First-principles data

Si (Fd-3m) with Ga on 1.56% of the Si sites (7.7×10²⁰ cm⁻³), periodic array of neutral dopants, at the undoped r2SCAN lattice / r²SCAN (remark: not checked against measurements) / spin-orbit-induced change in the band-filling energy E_v − E_F of the undoped host at equivalent rigid-band hole doping 0.015 eV
β-Ga2O3 (C2/m) with Hf on 1.67% of the Ga sites (6.3×10²⁰ cm⁻³), periodic array of neutral dopants, site beside 6 O, at the undoped r2SCAN lattice / r²SCAN (remark: not checked against measurements) / Δ_SOC(E_F − E_C) for the undoped host with rigid bands at the same electron concentration n 0.000 eV
Tl-substituted SiGe (F-43m, 1.56% Tl occupancy on the Ge site, 3.7×10²⁰ cm⁻³), ordered alloy, periodically repeated neutral dopants, lattice constants fixed at the undoped r2SCAN values / r²SCAN (remark: not checked against measurements) / spin-orbit-induced change in the band-filling energy E_v − E_F of the undoped host at equivalent rigid-band hole doping 0.053 eV
Ge-substituted In2O3 (Ia-3, 3.12% of In atoms replaced, dopant density 9.5×10²⁰ cm⁻³), periodic array of neutral dopants, site beside 6 O, at the undoped r2SCAN lattice, site symmetry -3 / r²SCAN (remark: not checked against measurements; another form is close in energy, and other methods may prefer it) / Δ_SOC(E_F − E_C) for the undoped host with rigid bands at the same electron concentration n -0.001 eV
heavily boron-doped 3C-SiC (F-43m) with 0.926% silicon-site substitution (4.5×10²⁰ cm⁻³), periodic charge-neutral doping, pristine r2SCAN lattice constants / r²SCAN (remark: not checked against measurements) / spin-orbit-induced change in the band-filling energy E_v − E_F of the undoped host at equivalent rigid-band hole doping 0.004 eV
Zn-substituted GaAs (F-43m, 1.56% Zn occupancy on the Ga site, 3.4×10²⁰ cm⁻³), periodic charge-neutral doping, pristine r2SCAN lattice constants / r²SCAN (remark: not checked against measurements) / spin-orbit-induced change in the band-filling energy E_v − E_F of the undoped host at equivalent rigid-band hole doping 0.086 eV
2H-MoTe2 (P63/mmc) with As on 2.08% of the Te sites (5.4×10²⁰ cm⁻³), bulk layered crystal, periodic array of neutral dopants, at the undoped r2SCAN+rVV10 lattice / r2SCAN on r2SCAN+rVV10 geometries (remark: not checked against measurements) / spin-orbit-induced change in the band-filling energy E_v − E_F of the undoped host at equivalent rigid-band hole doping -0.018 eV
S-doped GaN (P63mc, 1.39% of N sites substituted, 6.1×10²⁰ cm⁻³), periodic charge-neutral doping, pristine r2SCAN lattice constants / r²SCAN (remark: not checked against measurements) / Δ_SOC(E_F − E_C) for the undoped host with rigid bands at the same electron concentration n 0.000 eV
heavily phosphorus-doped 3C-SiC (F-43m) with 1.56% carbon-site substitution (7.6×10²⁰ cm⁻³), periodic charge-neutral doping, pristine r2SCAN lattice constants / r²SCAN (remark: not checked against measurements) / Δ_SOC(E_F − E_C) for the undoped host with rigid bands at the same electron concentration n 0.000 eV
P-doped Ge (Fd-3m, 3.12 at.% substitutional P, 1.4×10²¹ cm⁻³), periodic array of neutral dopants, at the undoped r2SCAN lattice, conduction band edge taken at L / r²SCAN (remark: not checked against measurements) / Δ_SOC(E_F − E_C) for the undoped host with rigid bands at the same electron concentration n 0.000 eV
4H-SiC (space group P6₃mc) in which As replaces 2.78% of the Si atoms (1.3×10²¹ cm⁻³), periodic array of neutral dopants, site beside 4 C (quasi-cubic), at the undoped r2SCAN lattice, site symmetry 3m / r²SCAN (remark: not checked against measurements; another form is close in energy, and other methods may prefer it) / Δ_SOC(E_F − E_C) for the undoped host with rigid bands at the same electron concentration n 0.000 eV
InAs (F-43m) at 6.25% Ge occupancy of the In site (1.1×10²¹ Ge atoms per cm³), periodic doping with neutral atoms, cell held at the pristine r2SCAN+rVV10 size and shape / r²SCAN (remark: not checked against measurements) / Δ_SOC(E_F − E_C) for the undoped host with rigid bands at the same electron concentration n -0.004 eV
C-substituted InAs (F-43m, 3.12% C occupancy on the As site, 5.6×10²⁰ cm⁻³), periodic doping with neutral atoms, cell held at the pristine r2SCAN+rVV10 size and shape / r²SCAN (remark: not checked against measurements) / spin-orbit-induced change in the band-filling energy E_v − E_F of the undoped host at equivalent rigid-band hole doping 0.095 eV
Ga-doped ZnO (P63mc, 1.39% of Zn sites substituted, 5.9×10²⁰ cm⁻³), periodic charge-neutral doping, pristine r2SCAN lattice constants / r²SCAN (remark: not checked against measurements) / Δ_SOC(E_F − E_C) for the undoped host with rigid bands at the same electron concentration n 0.000 eV
In-substituted SiGe (F-43m, 0.926% In occupancy on the Ge site, 2.2×10²⁰ cm⁻³), ordered alloy, periodically repeated neutral dopants, lattice constants fixed at the undoped r2SCAN values / r²SCAN (remark: not checked against measurements) / spin-orbit-induced change in the band-filling energy E_v − E_F of the undoped host at equivalent rigid-band hole doping 0.051 eV
P-doped 2H-WS2 (P63/mmc) with 2.08% of S sites substituted (7.7×10²⁰ cm⁻³), periodically doped layered bulk, dopants neutral, r2SCAN+rVV10 cell kept as before doping / r2SCAN on r2SCAN+rVV10 geometries (remark: not checked against measurements) / spin-orbit-induced change in the band-filling energy E_v − E_F of the undoped host at equivalent rigid-band hole doping -0.001 eV